Computed values

Rh$_3$V (Pm$\bar{3}$m, no. 221), vanadium-site Sb, 1 in 8 | WC | density of states N(E) averaged over approximately E$_F$ ± 0.4 eV 0.758 states/eV per atom
Pb$_2$SeSrTe$_2$ (C2, no. 5) | BLYP (remark: doubtful: it includes the strain energy of another functional's geometry) | ΔE$_{mix}$ vs. Immm SrPb$_2$Te$_3$ and Immm SrPb$_2$Se$_3$ 14.34 meV per atom